Simulation summary

Calculations on the gas-phase reaction LaCl2(NCO) → LaCl2 + NCO with a collision-limit estimate on PBE0-D3(BJ) (remark: not checked against measurements) yield an upper-limit estimate of log10(k∞ / s⁻¹) at T = 200 °C of -37.8, an upper-limit estimate of log10(k∞ / s⁻¹) at T = 300 °C of -28.1 and an upper-limit estimate of log10(k∞ / s⁻¹) at T = 400 °C of -21.3.

With a collision-limit estimate on CCSD(T)//PBE0-D3(BJ), we obtain for the gas-phase reaction Mo(CO)5(NCMe) → Mo(CO)4(NCMe) + CO (NCMe: acetonitrile) (remark: not checked against measurements) an upper-limit estimate of log10(k∞ / s⁻¹) at T = 200 °C of 2.6, an upper-limit estimate of log10(k∞ / s⁻¹) at T = 300 °C of 5.4 and an upper-limit estimate of log10(k∞ / s⁻¹) at T = 400 °C of 7.4.

Calculations on the gas-phase reaction BH3(NH2Me) → BH3 + MeNH2 with a collision-limit estimate on ωB97M(2)//PBE0-D3(BJ) (remark: not checked against measurements) yield an upper-limit estimate of log10(k∞ / s⁻¹) at T = 200 °C of 2.2, an upper-limit estimate of log10(k∞ / s⁻¹) at T = 300 °C of 4.9 and an upper-limit estimate of log10(k∞ / s⁻¹) at T = 400 °C of 6.8.

Calculations on the gas-phase reaction MoO(NEt2)4 → MoO(NEt2)3 + NEt2 with a collision-limit estimate on ωB97M-V//PBE0-D3(BJ) (remark: not checked against measurements) yield an upper-limit estimate of log10(k∞ / s⁻¹) at T = 200 °C of 8.5, an upper-limit estimate of log10(k∞ / s⁻¹) at T = 300 °C of 10.9 and an upper-limit estimate of log10(k∞ / s⁻¹) at T = 400 °C of 12.5.